DFT-HSE06 predicts that As on N's site in wurtzite GaN in P63mc (charge +1, spin 1/2, about C1 symmetry, nucleus: Ga with 4 N at 1.96 to 1.97 Å, 3.27 Å from the atom with the most spin) (remark: the sign means little, as η is near 1) has a CQ(⁶⁹Ga) of -3.77 MHz and a quadrupole asymmetry parameter of 0.96.
r2SCAN on HSE06 geometries predicts that Mg on Zn's site next to interstitial O in InGaZnO4 in P2/m (Ga and Zn ordered in rows, charge +1, spin 1/2, about Cs symmetry, nucleus: Ga with 5 O at 1.86 to 2.21 Å, 3.57 Å from the atom with the most spin, mean of 2 alike) has a CQ(⁶⁹Ga) of 15.2 MHz and a Voronoi spin population of the atom of -0.001 electrons.
DFT-HSE06 predicts that a V_Ga-N_O pair in monoclinic Ga2O3 (charge +3, spin 1/2, on the Ga site with 4 O at a mean 1.84 Å and the O site with 3 Ga at a mean 1.91 Å, about Cs symmetry, nucleus: Ga with 5 O at 1.89 to 2.03 Å, 3.27 Å from the atom with the most spin, mean of 2 alike) has a CQ(⁶⁹Ga) of 18.7 MHz, a quadrupole asymmetry parameter of 0.26, a Voronoi spin population of the atom of 0.002 electrons, a PAW-sphere p spin population of the atom of 0.001 electrons and a d-orbital spin population in the atom's PAW sphere of 0.001 electrons.